formula  case  theory  remark  result
gas-phase dissociative ionization e⁻ + InBr3(py) → InBr2(py)⁺ + Br + 2 e⁻  py: pyridine  ωB97M-V//ωB97X-D3(BJ)  not checked against measurements  thermochemical onset at 0 K 9.74 eV
gaseous SnMe(CF3)  name: methyl(trifluoromethyl)tin  binary-encounter-Bethe (BEB) theory on Hartree-Fock orbitals with an ωB97M-V threshold  not checked against measurements  total EI cross section (70 eV) 10.6 Å²; total EI cross section (100 eV) 10.6 Å²; total EI cross section (200 eV) 8.92 Å²; total EI cross section (500 eV) 5.52 Å²; total EI cross section (1000 eV) 3.43 Å²